{"compound": "thermal ALD of Ru on Ru(10-15) from Ru(PhEt)(chd), then H2", "system": "doses: 10 Pa for 2 s then 100 Pa for 10 s, with 5 s purges, PhEt: ethylbenzene, chd: 1,3-cyclohexadiene", "method": "a mean-field microkinetic model on rev-vdW-DF2 (worse than guessing on published processes)", "remark": "this model missed its lab check; every site acts as a step edge in the model; the precursor already loosens a ligand as it lands; the model has no sink for the precursor's carbon, so any that stays limits growth; by-products leave only because the model's crowding weakens their binding; unlimited, CVD-like growth from an endless supply of gas, with solid C favoured", "net growth per cycle (GPC) of Ru at 100 °C [atoms/nm²]": 0.16}